We ran DFT-r2SCAN on a (10-13)-oriented surface of Lu4SnN3 (lutetium tin nitride) (P6_3/mmc) (remark: perhaps lowered by a distortion) and found that its surface energy is 1.7 J/m2.

We ran DFT-r2SCAN on an interstitial H atom in CoCN2 (P6_3/mmc) and found that its binding energy of one added H atom is -1.19 eV, its volume that one added H atom takes up is 2.9 Å³ and its change of the cell's net moment with one H atom added is 1 μB.

We ran DD-r2SCANH with spin-orbit coupling on BaGa2O3S (Imm2) and found that its theoretical band gap is 5.5 eV.

We ran evGW0 on TlGe3SbTe5 (R3m) and found that its theoretical band gap is 0.7 eV.

We ran DFT-r2SCAN on Dy2InTe (dysprosium indium telluride) (Cmcm) and found that its density is 8.30 g/cm³, its energy above competing phases is -26 meV/atom and its states at Fermi level is 0.46 per eV per atom.

When ScHf5N5 (scandium hafnium nitride) (C2/m) is calculated with DFT-r2SCAN, the net moment is 0.0 μB/atom.

We ran r2SCAN+rVV10, against HSE06's band edges on Si substituting for S in ordered GeSe0.5S0.5 (Pmc2_1) and found that its defect's donor level, below the conduction-band bottom is 1.22 eV, its defect's acceptor level, above the valence-band top is 0.53 eV and its defect's deepest level, from the nearer band edge is 0.53 eV.

We ran DFT-r2SCAN on the (10-11) surface of DyPt2In (P63/mmc) and found that its surface energy is 1.4 J/m2.

We ran DFT-r2SCAN on a (211)-oriented surface of FeB-type TiSi (Pnma) and found that its surface energy is 1.9 J/m2.

When a (110)-oriented surface of ScHf4TaGe4 (scandium hafnium tantalum germanide) (P4/m) is calculated with DFT-r2SCAN, the work function is 4.2 eV.

We ran DFT-HSE06 on Mg2CdZn2S5 (magnesium cadmium zinc sulfide) (I-4m2) and found that its theoretical least direct gap is 3.38 eV.

We ran r2SCAN+rVV10 on monoclinic Ag2CO3 and found that its energy of formation is -0.9 eV/atom. Experimentally, it has a formation enthalpy of -505.8 kJ/mol (298 K).

We ran DFT-r2SCAN on Ba2H3I (P-3m1) and found that its static permittivity behind the polarons is 10.7 and its mean energy of the longitudinal polar phonons is 68 meV.

When a (20-1)-oriented surface of PtIn intermetallic (C2/m) is calculated with DFT-r2SCAN, the surface energy is 1.2 J/m2.

When Sr3Pd2Au3 (Cmcm) is calculated with DFT-r2SCAN, the energy of formation is -0.7 eV/atom.

We ran DFT-r2SCAN on a (021)-oriented surface of Zr2CdIn intermetallic (Cmmm) (remark: on (021), next to Zr) and found that its barrier to splitting adsorbed NH3 in r2SCAN is 0.79 eV, its energy of NH3's fragments side by side in r2SCAN is -2.43 eV and its transition-state energy for splitting NH3 in r2SCAN is -0.283 eV.

When a neutral Ag vacancy in Ag3TaS4 (silver tantalum sulfide) (P-43m) (Ag-rich chemical potentials) is calculated with DFT-r2SCAN, the defect formation energy is 1.1 eV.

When Au5ZnGa intermetallic (Cmcm) is calculated with DFT-r2SCAN, the shear modulus is 21 GPa and the Young's modulus is 59 GPa.

When 2H-CuAlO2 is calculated with DFT-HSE06, the net moment is 0.0 μB/atom.

We ran DFT-PBEsol on a dilute solid solution of fluorine in Ti2PtN (titanium platinum nitride) (Cmcm) and found that its heat of solution of F on N's site is -2.13 eV, its heat of solution of F on N's site at saturation is 2.03 eV and its change of volume by one atom of F on N's site is 3.1 Å³.

When KSH (P2_1/m) is calculated with r2SCAN+rVV10, the net moment is 0.0 μB/atom.

When A15 Nb3Al (Pm-3n) is calculated with DFT-r2SCAN, the density is 7.29 g/cm³, the energy above competing phases is 37 meV/atom, the cohesive energy is 5.95 eV/atom and the states at Fermi level is 1.65 per eV per atom. In experiments on Nb3Al (Pm-3n), the density is 7.2 g/cm³.

We ran DFT-HSE06 on Zn4Fe4Rh3SiO16 (P-1) and found that its density is 6.05 g/cm³ and its energy above competing phases is 41 meV/atom.

When a (11-21)-oriented surface of ZrIrSn intermetallic (P-62m) is calculated with DFT-PBEsol, the surface energy is 1.5 J/m2.